a mean-field microkinetic model on optB88-vdW//rev-vdW-DF2 (worse than guessing on published processes) gives thermal ALD of W on W(110) from WCl5, then O2 (doses: 10 Pa for 2 s then 100 Pa for 10 s, with 5 s purges) (remark: this model missed its lab check; saturation is unsure, as dense layers rebuild the surface; no growth of W, with solid W17O47 favoured; that may be false, as this functional puts deposition too far uphill) a net W deposition per ALD cycle at 100 °C of 0.00 atoms/nm², a net W deposition per ALD cycle at 200 °C of 0.00 atoms/nm², a net W deposition per ALD cycle at 300 °C of 0.00 atoms/nm² and a net W deposition per ALD cycle at 400 °C of 0.00 atoms/nm².